First-principles data

Q: What does WC give for lithium cobalt chromium oxide (Li$_2$CoCrO$_4$) in C2/m, monoclinic?
A: The directional harmonic mean hole mass ⟨1/m$_h$*⟩⁻¹ is 2.746 m0 and the maximum local spin moment is 2.474 Bohr magnetons.

Task: estimate the EAM (force field) result for Co$_2$NiCu intermetallic in P4mm, tetragonal.
Answer: VRH shear modulus G 67.72 GPa, Hill Young's modulus E$_H$ 178.0 GPa, second-order elastic constant C$_{11}$ 278.6 GPa, second-order elastic constant C$_{12}$ 68.09 GPa, second-order elastic constant C$_{13}$ 134.5 GPa and second-order elastic constant C$_{33}$ 205.1 GPa